Simulation summary

Formula & Case & Method & Ground-state q_Bader(Hf) [e] & Bader atomic charge q(Hf) in the core-hole final state, hole charge counted [e] & Initial-state Hf 4f7/2 CLS range over like atoms (max − min) [eV] \\
\hline
pristine monoclinic HfO₂(1̄11) & surface Hf atom (bonded to 6 O, and to Cl of the adsorbate; 1.1 Å below the adsorbate-free surface's top heavy atom; one of 2 alike) beside intact adsorbed TaCl5, areal coverage of 0.76 per square nanometer & r2SCAN on r2SCAN+rVV10 geometries & 2.64 & 2.77 & 0.14 \\